Calculated properties

Compound & Symmetry & Case & observed & Functional & Remark & Result \\
\hline
free pair of neutral phosphorus and molybdenum atoms & - & different orbitals for different spins, lowest state found & - & scalar-relativistic r²SCAN & - & net number of unpaired spins at a separation of 1.1 Å 1; net number of unpaired spins at a separation of 1.2 Å 1; net number of unpaired spins at a separation of 1.3 Å 3; net number of unpaired spins at a separation of 1.4 Å 3; net number of unpaired spins at a separation of 1.5 Å 3; net number of unpaired spins at a separation of 1.6 Å 3 \\
NH$_2$-covered α-cristobalite SiO$_2$(101) (coverage 4.9 nm⁻²) & - & reaction N-H* + SiH3(NiPr2) → N-SiH3* + HNiPr2 (first ligand exchange), 1.63 nm² supercell & - & transition-state theory on HSE06-D3(BJ)//r²SCAN+rVV10 & r2SCAN+rVV10 missed its lab check on barriers; the surface is metastable, as it has a lower form & log10(k$_f$/s⁻¹) at 100 °C starting from the adsorbed pre-reaction complex -4.7; log10(k$_f$/s⁻¹) at 200 °C starting from the adsorbed pre-reaction complex -1.2; log10(k$_f$/s⁻¹) at 300 °C starting from the adsorbed pre-reaction complex 1.1; log10(k$_f$/s⁻¹) at 400 °C starting from the adsorbed pre-reaction complex 2.7 \\
wurtzite AlN & - & pair made of the Al vacancy and a H interstitial, ground-state configuration in each charge state & - & DD-r²SCAN & not checked against measurements & Ω$_{rel}$ for q = -1 with E$_F$ at the valence-band maximum 3.2 Å³; Ω$_{rel}$ for q = -1 with E$_F$ at the conduction-band minimum -3.8 Å³; strain derivative of the defect formation energy, dE_f/dε, for biaxial tension in the (001) plane, q = -1, E$_F$ at the VBM -208 meV/%; strain derivative of the defect formation energy for uniaxial stress along [100] (tensile strain positive), charge state -1, E$_F$ at the VBM, minimum over defect orientations -85 meV/%; max. dE_f/dε over orientations (uniaxial stress ∥ [100], tensile ε > 0, q = -1, E$_F$ = E$_{VBM}$) -69 meV/% \\
t-HfO$_2$:Gd (P42/nmc) with 12.5% Gd on the cation sublattice and 3.12% charge-compensating V_O on the O sublattice & - & relaxed lattice parameters and positions (zero stress), one Hf$_{28}$Gd$_4$O$_{62}$ SQS, no configurational averaging & - & r²SCAN & not checked against measurements; the tetragonal cell is distorted, and is tetragonal only on average; the cell is held, and may deform if free & tr(ε$_∞$)/3 4.63 \\
dissociative attachment of a free electron to MoO$_2$HCl (gas phase, products MoO$_2$H⁻ and Cl) & - & - & - & r²SCAN-D4//ωB97X-D3(BJ) & not checked against measurements & reaction threshold energy from thermochemistry at 0 K 2.46 eV \\
free pair of neutral ruthenium and rhodium atoms & - & lowest-energy electronic solution found, interaction potential in units of the bare nucleus–nucleus Coulomb energy & - & scalar-relativistic r²SCAN & not checked against measurements & ratio of the interatomic potential to the unscreened nuclear Coulomb repulsion at 0.3 Å 0.122; ratio of the interatomic potential to the unscreened nuclear Coulomb repulsion at 0.35 Å 0.0976; ratio of the interatomic potential to the unscreened nuclear Coulomb repulsion at 0.4 Å 0.0768; ratio of the interatomic potential to the unscreened nuclear Coulomb repulsion at 0.45 Å 0.0612; ratio of the interatomic potential to the unscreened nuclear Coulomb repulsion at 0.5 Å 0.0498; ratio of the interatomic potential to the unscreened nuclear Coulomb repulsion at 0.6 Å 0.0341 \\
V$_2$AlC (vanadium aluminum carbide) & P6$_3$/mmc, hexagonal & Cu-for-Al substitution & - & RPBE on r²SCAN geometries & not checked against measurements & heat of solution of copper (references: bulk Cu and bulk Al) 0.82 eV \\
non-crystalline SiOₓ of composition x = 1.75 (Si$_{40}$O$_{70}$ cell) & - & one H2 molecule, at the migration bottleneck of one glass model, inside a ring with 7 Si and 5 O members, centred 1.91 Å from the nearest atom before gas insertion, tightest contact 2.19 Å from guest H to host O & - & transition-state theory on r²SCAN+rVV10 & not checked against measurements; the glass is a bond-switching model; uncertain by an order of magnitude or more; a real film may be far more permeable & base-10 logarithm of the gas permeability of that cell in mol/(m·s·Pa) at 25 °C in the dilute limit -23.9; base-10 logarithm of the gas permeability of that cell in mol/(m·s·Pa) at 200 °C in the dilute limit -19.9; base-10 logarithm of the gas permeability of that cell in mol/(m·s·Pa) at 400 °C in the dilute limit -17.9; base-10 logarithm of the gas permeability of that cell in mol/(m·s·Pa) at 900 °C in the dilute limit -15.7 \\
Rh & Fm$\bar{3}$m, cubic & (11 $\bar{1}$ 1)-oriented surface, stepped surface with (100) terraces, unreconstructed & - & LDA on rescaled PBEsol geometries & not checked against measurements & work function Φ 5.4 eV \\
bare Mo(110) versus amorphous Si$_3$N$_4$ with 4.3 NH$_2$ and 4.3 NH per nm² & - & initial uptake of MoO2Cl2 after the inhibitor pivalic acid (100 Pa; a full layer wherever it stays), precursor partial pressure 10 Pa & - & transition-state theory on r²SCAN+rVV10 (no better than guessing on published processes) & this method missed its lab check on sticking probabilities; first steps on ideal surfaces, not a film's selectivity; one patch of a glass that a learned potential made; the limits are for a further step that takes 1 s or no time; the slab has a lower form; this approach missed its lab check on selectivity; uptake on Si3N4 may be too low & lower limit of log10 of the uptake-rate ratio Mo(110)/Si$_3$N$_4$ at 250 °C 19.9; orders of magnitude by which uptake on Mo(110) is faster than on Si$_3$N$_4$ at 250 °C, upper limit 33.8 \\
[Fe(C$_2$H$_2$N$_3$)(H$_2$O)$_5$]+ in water & - & octahedral, quintet, ligand bound by 1 ring N; ligand, in any protonation state: 1,2,4-triazole & - & ωB97M-V/SMD//B3LYP-D4 with 12 explicit outer waters & - & total intrinsic atomic orbital (IAO) charge on the outer waters 0.23 e \\
InGaZnO$_4$ (amorphous) & - & O atom (bonded to 2 Ga and 1 Zn; 3.41 Å from the defect) at an O vacancy holding one H (charge -1; as H on metal; the missing O was bonded to 3 In and 1 Zn; nearest metals Zn at 1.5 Å, Zn at 1.7 Å, Zn at 1.8 Å, Zn at 2.4 Å and Zn at 3.2 Å) & - & r²SCAN & such values missed their lab check; a learned potential made the glass; metals trap two of the electrons, and in HSE06 such forms are almost never as stable as charge +1; includes a lasting rearrangement of the glass & NQCC C_Q for ¹⁷O 3.61 MHz; electric-field-gradient (EFG) asymmetry η 0.84 \\
free pair of neutral germanium and cesium atoms & - & lowest electronic state found, positive when Cs carries the partial positive charge & - & scalar-relativistic r²SCAN & - & dipole moment at a separation of 0.7 Å 1.01 D; dipole moment at a separation of 0.8 Å 1.18 D; dipole moment at a separation of 0.9 Å 2.08 D; dipole moment at a separation of 1 Å 2.96 D; dipole moment at a separation of 1.1 Å 3.61 D; dipole moment at a separation of 1.2 Å 4.04 D \\
free pair of neutral sulfur and molybdenum atoms & - & lowest state found, head-on (180° c.m. scattering), c.m. energies & - & scalar-relativistic ωB97M-V & not checked against measurements & r$_{min}$ at 1000 eV 0.538 angstrom; r$_{min}$ at 3000 eV 0.3668 angstrom \\
an adlayer of atomic Cl on Al-terminated Al3Ta(110) & - & 1.4 nm² cell & - & optB88-vdW//rev-vdW-DF2 & not checked against measurements; lies above a mixture of thinner and denser layers in rev-vdW-DF2 & average formation energy per adsorbate with respect to Cl$_2$ gas, 5.7 adsorbates/nm² -2.31 eV \\
SiHI$_3$ adsorbed on Si-terminated t-WSi$_2$(112) & - & - & - & detailed balance with unit sticking on r²SCAN+rVV10//rev-vdW-DF2 & the same calculation in rev-vdW-DF2 missed its lab check on binding energies; a pose with a barely broken bond is lower; some starts fell apart, so it may be short-lived & base-10 logarithm of the desorption rate constant in s⁻¹ at 200 °C 10.2; base-10 logarithm of the desorption rate constant in s⁻¹ at 300 °C 11.4; base-10 logarithm of the desorption rate constant in s⁻¹ at 400 °C 12.2 \\
amorphous Al2O3 with 7.2 F per nm² & - & reaction AlI2* + F* + SiI4(g) → AlI3* + SiFI3(g) at a top Al atom (originally bonded to 2 O and 2 F), 1.11 nm² cell & - & ωB97M-V//r²SCAN+rVV10 & not checked against measurements; a state may be metastable; one patch of a glass that a learned potential made; the surface is metastable, as it has a lower form & reaction energy of ligand uptake 0.71 eV \\
W_N (inner site) in free-standing monolayer WSi$_2$N$_4$ & - & - & - & HSE06 & such values missed their lab check & trap level E$_t$ − E$_v$ (+1/0) 0.39 eV; trap depth E$_c$ − E$_t$ (+1/0) 2.25 eV; absolute (+1/0) transition level (vacuum level = 0) -5.09 eV; trap level E$_t$ − E$_v$ (0/−1) 1.87 eV; trap depth E$_c$ − E$_t$ (0/−1) 0.77 eV; absolute (0/-1) transition level (vacuum level = 0) -3.61 eV \\
Pd$_2$Si (palladium silicide) & P$\bar{6}$2m, hexagonal & - & a = 6.528, c = 3.437 Å (Fe2P type (C22), Si-rich limit) & r²SCAN & - & unit-cell edge length a 6.475 angstrom; unit cell dimension c 3.509 angstrom \\
amorphous indium gallium zinc oxide with an atomic ratio of In:Ga:Zn = 5:1:6 & - & O atom (bonded to 1 In and 3 Zn at 1.95 to 2.19 Å), defect-free, melt-quenched sample 4 & - & r²SCAN & such values missed their lab check; a learned potential made the glass & NQCC C_Q for ¹⁷O -1.83 MHz; electric-field-gradient (EFG) asymmetry η 0.78 \\
clean TiN(100) surface & - & Mo(C6H6)2 adsorbed on a full inhibitor layer of aniline (bound by aniline → C6H6N* + ½ H2; 4.5 per nm²), 1.78 nm² supercell & - & rev-vdW-DF2//r²SCAN+rVV10 & not checked against measurements; a structure isn't fully relaxed & non-dissociative adsorption energy (negative if bound) -0.54 eV \\
amorphous Al$_2$O$_3$ film on amorphous SiO$_2$ & - & Al atom (bonded to 1 F at 1.74 Å, 3 O at 1.76 to 2.09 Å and 1 Si at 2.40 Å; bonded to the added F; 2.2 Å into the amorphous Al2O3 from the interface) at an O vacancy with added F (charge -1; 1.1 Å into the amorphous Al2O3 from the interface) in a stack & - & r²SCAN ΔSCF on HSE06 geometries & atoms' shifts narrowly missed their lab check; one small model of the interface; atoms move off their sites; the frozen core made Al's shifts 12% off in test molecules & Al 2p chemical shift relative to the same atom in the absence of the defect -0.65 eV \\
free pair of neutral arsenic and rubidium atoms & - & lowest electronic state found, positive when Rb carries the partial positive charge & - & scalar-relativistic r²SCAN & - & dipole moment at a separation of 2.2 Å 7.20 D; dipole moment at a separation of 2.4 Å 7.58 D; dipole moment at a separation of 2.6 Å 8.50 D; dipole moment at a separation of 2.8 Å 9.38 D \\
Si/Ti-terminated TiSi(210) with one outermost Si atom replaced by O & - & axes b < c < a & - & rev-vdW-DF2 & - & z(O) − z(top atoms of clean surface) -0.37 angstrom; off-site relaxation distance of oxygen 0.76 angstrom; distance from the oxygen atom to its nearest titanium neighbor 1.92 angstrom; Bader effective charge of O -1.26 e; maximum host-atom displacement Δr$_{max}$ 0.33 angstrom \\
bcc Mo(110) / about 7 Å of melt-quenched MoO2 / hcp Ru(0001) junction & - & the lowest in energy of 3 small samples, listed from the bottom up, matched at 14:15 surface cells, strained by up to 1.4%, each crystal's close-packed rows turned from the last one's by 11° & - & RPBE & the same calculation in r2SCAN missed its lab check; a learned potential made the glass; the film has reacted with the leads & lowest unrelaxed work of separation among the cuts 1.49 J/m^2; relaxed separation work at the cut weakest under rigid separation 0.32 J/m^2; unrelaxed W$_{ad}$, lower Mo/MoO$_2$ 6.82 J/m^2; rigid-cut work of separation, MoO$_2$/upper Ru 4.03 J/m^2 \\
MgO & Fm-3m & S on O's site, net spin 0 μB at charge +4 and 1 μB at charge +3 & - & r²SCAN & one charge is never the lowest (negative U); the spin is unsure; an unsure charge correction; one vibration describes it poorly; one charge would lose its carrier to a band; from an extrapolated curve; such values missed their lab check & S$_{HR}$ in charge state +4, from the geometry of charge state +3 67 \\
aqueous In(OH)$_2$(H$_2$O)-SbH$_2$ + HBr reaction (In–Sb cleavage, InSb cluster model) & - & 3 extra explicit H2O, [preassociated etchant] = 1 M, direct route, no adduct & - & B3LYP-D4/C-PCM & this method missed its lab check; a lower path may exist; the metal has fewer neighbors than in many solids, so may react far more easily than its film; the metal may hold too few waters; ωB97M-V's barriers on metals are below measured ones & ΔG at 25 °C from the lower to the upper of the two points defining the ωB97M-V barrier 143.0 kJ/mol \\
Sn on Ta's site in amorphous Ta50Si20N30 & - & mean over sites & - & RPBE on r²SCAN geometries & not checked against measurements; a learned potential made the glass; some hops end in hardly any well; sites were chosen for an easy hop of the host's atom & migration barrier into a neighboring Ta vacancy 0.63 eV; ΔQ relative to Ta self-diffusion (ΔE$_m$ − E$_b$, vacancy mechanism, E$_b$ > 0 for attraction) -1.59 eV \\
one Sb atom on unsupported 1T-PtSe$_2$ monolayer with one missing Pt atom & - & - & - & HSE06+rVV10 on r²SCAN+rVV10 geometries & the same calculation in r2SCAN+rVV10 missed its lab check; the highest hop lies on one face, not in the crossing & transition-state energy relative to the isolated atom, for passage through the sheet -1.04 eV; energy change from an adatom on the pristine sheet to the transition state for crossing the sheet 0.17 eV \\
COOH(a) → COH(a) + O(a) on the Ru(0001) facet & - & - & - & optB88-vdW//rev-vdW-DF2 & the same calculation in rev-vdW-DF2 missed its lab check & reaction barrier measured from the adsorbed reactant 1.18 eV \\
SrGe$_2$ (strontium germanide) & P$\bar{3}$m1, trigonal & r2SCAN lattice parameters and atomic positions & - & HSE06 + Boltzmann transport with a constant mean free path & the same calculation in r2SCAN missed its lab check; the mean Hall coefficient's sign depends on the scattering that is assumed; so anisotropic that a polycrystal's value can lie far from the mean & ordinary Hall coefficient for B ∥ a and ω$_{cτ}$ ≪ 1 at 295 K (R$_H$ < 0 for electrons) -11.0 ×10⁻¹⁰ m³/C; ordinary Hall coefficient R$_0$ in the low-field limit (T = 295 K, H ∥ c, negative for electrons) -37.9 ×10⁻¹⁰ m³/C; directionally averaged low-field Hall coefficient R$_0$ at T = 295 K -20.0 ×10⁻¹⁰ m³/C \\
adsorbed CH$_2$N on Cu(111) & - & - & - & rev-vdW-DF2 & - & shortest interfacial N–Cu bond, adsorbate N to surface Cu 1.94 angstrom; C–H bond length in the adsorbate 1.10 angstrom; C–N bond length in the adsorbate 1.29 angstrom \\